Computed values

Within r2SCAN, orthorhombic SbAl$_{4}$PAs$_{4}$ in No. 44 (at 2 GPa) is found to have a D(E) averaged from about 0.2 eV below to about 0.2 eV above E$_{F}$ of 0.231 states/eV per atom.
GeSn6C in R3m was studied in MS0, where its D(E) averaged from about 0.2 eV below to about 0.2 eV above E$_{F}$ equals 0.288 states/eV per atom.
Within r2SCAN, trigonal TiTa$_{2}$Nb$_{6}$ in No. 162 (on the lattice of TiTa2Mo6) is found to have a D(E) averaged from about 0.2 eV below to about 0.2 eV above E$_{F}$ of 1.171 states/eV per atom.
NbMnGa in P63/mmc was studied in LDA, where its D(E) averaged from about 0.2 eV below to about 0.2 eV above E$_{F}$ equals 0.787 states/eV per atom, its VRH shear modulus G equals 74.86 GPa, its aggregate Young's modulus Y (VRH) equals 197.7 GPa, its elastic constant C$_{11}$ equals 305.5 GPa, its elastic constant C$_{12}$ equals 147.9 GPa and its elastic constant C$_{13}$ equals 103.4 GPa.
rhombohedral MgLa$_{2}$CrO$_{6}$ in No. 148 was studied in AM05+SOC, where its D(E) averaged from about 0.2 eV below to about 0.2 eV above E$_{F}$ equals 0.534 states/eV per atom, its maximum atom-resolved spin moment equals 1.877 Bohr magnetons and its highest atom-resolved orbital moment m$_{L}$ in absolute value equals 0.051 Bohr magnetons.
TiW2Al5 in P4/mmm (+1% uniaxial strain along [110], other dimensions held) was studied in HSE06, where its D(E) averaged from about 0.2 eV below to about 0.2 eV above E$_{F}$ equals 0.334 states/eV per atom.
cubic MgLa$_{3}$O in No. 221 (-2% uniaxial strain along [001]) was studied in PBEsol, where its D(E) averaged from about 0.2 eV below to about 0.2 eV above E$_{F}$ equals 0.766 states/eV per atom, its E(ε) − E(0) equals 3.063 meV per atom and its uniaxial stress σ (positive in tension) equals -1.917 GPa.
tetragonal Ti$_{2}$IrPtCu$_{2}$Al$_{2}$ in No. 115 was studied in LAK, where its D(E) averaged from about 0.2 eV below to about 0.2 eV above E$_{F}$ equals 0.591 states/eV per atom.
tetragonal Ta$_{2}$Si in No. 140 was studied in r2SCAN+SOC, where its D(E) averaged from about 0.2 eV below to about 0.2 eV above E$_{F}$ equals 0.404 states/eV per atom.
tetragonal FeRh$_{2}$Ga$_{3}$ in No. 123 was studied in PBEsol, where its D(E) averaged from about 0.2 eV below to about 0.2 eV above E$_{F}$ equals 0.444 states/eV per atom, its VRH shear modulus G equals 95.97 GPa, its aggregate Young's modulus Y (VRH) equals 250.0 GPa, its elastic constant C$_{11}$ equals 324.1 GPa, its elastic constant C$_{12}$ equals 152.6 GPa and its elastic constant C$_{13}$ equals 153.8 GPa.
Rh7Ag in Fm-3m was studied in HSE06, where its D(E) averaged from about 0.2 eV below to about 0.2 eV above E$_{F}$ equals 0.892 states/eV per atom.
orthorhombic TiHf$_{2}$TaSi$_{4}$ in No. 47 (+1.5% uniaxial strain along [100]) was studied in PBEsol, where its D(E) averaged from about 0.2 eV below to about 0.2 eV above E$_{F}$ equals 0.524 states/eV per atom, its E(ε) − E(0) equals 1.732 meV per atom and its uniaxial stress σ (positive in tension) equals 2.339 GPa.
Within v2-sregTM, tetragonal Mg$_{3}$Y$_{4}$Ga in No. 123 (+4.5% biaxial strain in the (001) plane, other dimensions held) is found to have a D(E) averaged from about 0.2 eV below to about 0.2 eV above E$_{F}$ of 0.999 states/eV per atom.
rhombohedral PbMoF$_{6}$ in No. 166 was studied in MS-B86bl, where its D(E) averaged from about 0.2 eV below to about 0.2 eV above E$_{F}$ equals 0.764 states/eV per atom, its spin polarization near E$_{F}$ equals 100 % and its maximum atom-resolved spin moment equals 1.736 Bohr magnetons.
cubic RuNiCoGa in No. 216 was studied in r2SCAN-L, where its D(E) averaged from about 0.2 eV below to about 0.2 eV above E$_{F}$ equals 0.848 states/eV per atom, its mean carrier speed at the Fermi energy equals 2.261 10⁵ m/s, its spin polarization near E$_{F}$ equals -24.78 % and its maximum atom-resolved spin moment equals 1.422 Bohr magnetons.
La2Pd2Tl in P4/mbm was studied in HSE06 (remark: doubtful), where its D(E) averaged from about 0.2 eV below to about 0.2 eV above E$_{F}$ equals 0.344 states/eV per atom.
orthorhombic MoSi$_{2}$ in No. 63 was studied in PBEsol, where its D(E) averaged from about 0.2 eV below to about 0.2 eV above E$_{F}$ equals 0.390 states/eV per atom.
cubic NbCo$_{2}$Si in No. 225 was studied in LDA, where its D(E) averaged from about 0.2 eV below to about 0.2 eV above E$_{F}$ equals 1.145 states/eV per atom, its mean carrier speed at the Fermi energy equals 1.882 10⁵ m/s, its spin polarization near E$_{F}$ equals -52.39 % and its maximum atom-resolved spin moment equals 0.652 Bohr magnetons.
tetragonal Mg$_{3}$LaHf$_{2}$ in No. 123 was studied in vdW-DF-cx (remark: doubtful), where its D(E) averaged from about 0.2 eV below to about 0.2 eV above E$_{F}$ equals 1.056 states/eV per atom.
Within WC, Ni5FeCo4 in P4/mmm is found to have a D(E) averaged from about 0.2 eV below to about 0.2 eV above E$_{F}$ of 1.396 states/eV per atom, a spin polarization near E$_{F}$ of -77.92 % and a maximum atom-resolved spin moment of 2.708 Bohr magnetons.
β-brass (CuZn) (+0.75% biaxial strain in the (111) plane) was studied in WC, where its D(E) averaged from about 0.2 eV below to about 0.2 eV above E$_{F}$ equals 0.245 states/eV per atom, its mean carrier speed at the Fermi energy equals 12.96 10⁵ m/s, its E(ε) − E(0) equals 0.715 meV per atom and its average in-plane stress (tensile positive) equals 1.964 GPa.
orthorhombic Y$_{2}$Ni$_{2}$Zn in No. 71 (+2.25% shear strain between [100] and [010]) was studied in HSE06, where its D(E) averaged from about 0.2 eV below to about 0.2 eV above E$_{F}$ equals 0.492 states/eV per atom, its E(ε) − E(0) equals 1.449 meV per atom and its stress in shear equals 1.112 GPa.
Within r2SCAN, orthorhombic Nb$_{2}$PtPd$_{3}$ in No. 25 (-0.75% biaxial strain in the (100) plane) is found to have a D(E) averaged from about 0.2 eV below to about 0.2 eV above E$_{F}$ of 0.599 states/eV per atom, an E(ε) − E(0) of 2.110 meV per atom and an average in-plane stress (tensile positive) of -2.896 GPa.
Within TPSS, orthorhombic NbFeIrNi in No. 47 (-4.5% biaxial strain in the (001) plane, other dimensions held) is found to have a D(E) averaged from about 0.2 eV below to about 0.2 eV above E$_{F}$ of 0.561 states/eV per atom, a mean carrier speed at the Fermi energy of 4.062 10⁵ m/s, a spin polarization near E$_{F}$ of -34.65 % and a maximum atom-resolved spin moment of 1.593 Bohr magnetons.
monoclinic Ca$_{4}$Ni$_{4}$Al in No. 12 was studied in mBEEF (remark: doubtful), where its D(E) averaged from about 0.2 eV below to about 0.2 eV above E$_{F}$ equals 0.493 states/eV per atom.
Within LDA, monoclinic RuAgCu$_{2}$ in No. 10 (on the lattice of NiAgCu2) is found to have a D(E) averaged from about 0.2 eV below to about 0.2 eV above E$_{F}$ of 0.643 states/eV per atom and a mean carrier speed at the Fermi energy of 3.944 10⁵ m/s.
rhombohedral Cu$_{3}$Ag$_{3}$In$_{2}$ in No. 166 (-3% biaxial strain in the (10-10) plane) was studied in r2SCAN (remark: doubtful: the k-mesh, or the interpolation on it, may be too coarse), where its D(E) averaged from about 0.2 eV below to about 0.2 eV above E$_{F}$ equals 0.274 states/eV per atom.
Within LDA, orthorhombic Ag$_{5}$Pt$_{4}$Ni in No. 47 is found to have a D(E) averaged from about 0.2 eV below to about 0.2 eV above E$_{F}$ of 0.867 states/eV per atom, a VRH shear modulus G of 36.31 GPa, an aggregate Young's modulus Y (VRH) of 102.9 GPa, a maximum atom-resolved spin moment of 0.034 Bohr magnetons, a Poisson's ratio (Hill) of 0.416 and a longitudinal acoustic velocity (polycrystalline average) of 4.061 km/s.
Within optPBE-vdW, trigonal BaRhSeO$_{6}$ in No. 149 (on the lattice of BaRhTeO6) (remark: doubtful: the average over energy may be far from the value at the Fermi level itself, and can even change the other way) is found to have a D(E) averaged from about 0.2 eV below to about 0.2 eV above E$_{F}$ of 0.550 states/eV per atom.
Within r2SCAN+SOC, tetragonal LaPtGe$_{2}$Si in No. 107 is found to have a D(E) averaged from about 0.2 eV below to about 0.2 eV above E$_{F}$ of 0.254 states/eV per atom.
hexagonal FeSe in No. 194 was studied in MN15-L, where its D(E) averaged from about 0.2 eV below to about 0.2 eV above E$_{F}$ equals 0.917 states/eV per atom, its mean carrier speed at the Fermi energy equals 2.729 10⁵ m/s, its spin polarization near E$_{F}$ equals -42.99 % and its maximum atom-resolved spin moment equals 3.219 Bohr magnetons.
orthorhombic NiCuIn in No. 74 (at 4.5 GPa) was studied in PBEsol, where its D(E) averaged from about 0.2 eV below to about 0.2 eV above E$_{F}$ equals 0.499 states/eV per atom.